Computed values

Calculations on RbAgGaF5 (#47) with PBEsol yield a mean electron mass of 0.59 electron masses.

Calculations on CdPb3Se2STe (#8) with r²SCAN yield a lowest optical phonon at the zone centre (negative if imaginary) of 34.79 cm⁻¹.

Calculations on cubic CsCdCl3 (#221) (+1.5% biaxial strain parallel to (001)) with PBEsol yield a lowest optical phonon at the zone centre (negative if imaginary) of 46.74 cm⁻¹.

Calculations on SrSnS3 (#12) with rMGGAC yield a calculated band gap of 1.20 eV.

Calculations on ordered Si0.5Ge0.5 (#45) with vdW-DF3-opt1 (remark: doubtful: it includes the strain energy of another functional's geometry) yield an energy of formation of 0.15 eV per atom.

With r²SCAN, we obtain for RbK4CuO2S (#123) a calculated band gap of 1.54 eV.

Calculations on Pb3Ge2Sn (#156) with PET-OMat-S (machine-learned potential) yield a volume of 34.5 Å³ per atom.

Calculations on Sc5Al2N7 (#166) (+1.5% biaxial strain parallel to (0001)) with PBEsol yield an energy relative to the unstrained cell of 7.449 meV/atom and a mean in-plane stress, positive in tension of 7.507 GPa.

With LDA, we obtain for CSi9 (I-4) (remark: doubtful: it includes the strain energy of another functional's geometry) an energy of formation of 0.06 eV per atom.

Calculations on ordered AsSbS1.5Se1.5 (#160) with r²SCAN+D3(BJ) yield a volume of 23.6 Å³ per atom.

Calculations on BiScO3 (#148) with r²SCAN+D3(BJ) yield a density of 7.388 g/cm³, a mean distance to the nearest neighbour of 2.127 Å, a lattice constant a of 5.700 Å, a lattice constant c of 14.47 Å and a mean distance from the Sc site to its 6 nearest neighbours of 2.137 Å.

With PBEsol, we obtain for ordered Cd0.4Zn0.6S0.4Te0.6 (#160) a volume of 26.6 Å³ per atom.